MS0 gives Hf2TiWNi2Si6 (Cm) a computed band gap of 0.00 eV.